## W3O8 (P2/c)
r2SCAN+U results
conduction-band effective mass: 8.30 m₀

## NpCe3Rb3S8 (R-3m)
r2SCAN+rVV10 results
conduction-band effective mass: 7.90 m₀

## K3Li2VF8 (P-3m1)
r2SCAN+U results
conduction-band effective mass: 30.00 m₀

## Ca3MnFe2O8 (P21)
r2SCAN+U results
conduction-band effective mass: 7.10 m₀

## C17H17NO2S (P21)
r2SCAN+rVV10 results
conduction-band effective mass: 3.30 m₀

## PuInK2Br6 (P2_1/c)
r2SCAN+rVV10 results
conduction-band effective mass: 15.00 m₀

## Cu3P11 (Cm)
r2SCAN results
conduction-band effective mass: 0.64 m₀

## VZnBi2O6 (Cm)
r2SCAN+U results
conduction-band effective mass: 0.39 m₀

## CuSr2F6 (Pba2)
r2SCAN results
conduction-band effective mass: 48.00 m₀

## Ru3Mg4Ca4H22 (P-43m)
r2SCAN results
conduction-band effective mass: 0.67 m₀

## C8H12ClN3O (P-1)
r2SCAN+rVV10 results
conduction-band effective mass: 6.50 m₀

## NbNpRbO6 (Imma)
r2SCAN results
conduction-band effective mass: 2.10 m₀

## PtRaO3 (P6_3mc)
r2SCAN results
conduction-band effective mass: 1.60 m₀

## DyN3O9 (P2_1/c)
r2SCAN+rVV10 results
conduction-band effective mass: 3.90 m₀

## TlTiWO5F (Ima2)
r2SCAN results
conduction-band effective mass: 2.20 m₀

## K2NaBrF2 (P4/mmm)
r2SCAN results
conduction-band effective mass: 0.46 m₀